Computed values

α-cristobalite SiO2(101) with 4.9 single silanols per nm², band of the Si-O stretch of OH bonded to Hf and Si (one mode per cell) at the reacting site before the step O-HfCl3* + HCOOH → O-HfCl2(O2CH)* + HCl (earlier: HfCl4 binds at O-H and loses Cl as HCl), 1.6 nm² cell by r²SCAN+rVV10 -> ⟨d⟩ of the stretching bonds 1.675 Å, Cartesian interatomic force constant along the bond 18.7 eV/Å²